Sb$_{2}$Te$_{3}$, Te recoil, tetradymite structure, primary knock-on atom coordinated by 3 Sb, 140-atom simulation cell at 0 K with the r2SCAN+rVV10 lattice, recoil roughly parallel to one bond, toward the neighbour (about 3° off), 3° from the nearest bond direction, 53° from [0001], straight-line path passing 0.2 Å from the Sb atom 3.0 Å ahead, single 35.7 eV recoil event by r²SCAN (remark: not checked against measurements; may depend on the cell's size, as an interstitial ended nearer an image of its vacancy; a replacement chain ran right across the periodic cell, so a large crystal's damage may differ) => total formation energy of the relaxed residual defects 4.36 eV